DFT results

r2SCAN+D3(BJ) gives the point defect Cd(Ga) (next to 4 Sb) in Ga2In2AsSb3 (P1) (1-in-8 replacement) (remark: doubtful: it includes the strain energy of another functional's geometry) a substitution energy of 0.73 eV.